First-principles data

Cs2RbUSe4 (space group P2/m) was studied in r2SCAN+rVV10, where its nearest neighbours (U–Se) equals 2.66 Å, its nearest neighbours (Rb–Se) equals 3.32 Å and its nearest neighbours (Cs–Se) equals 3.46 Å.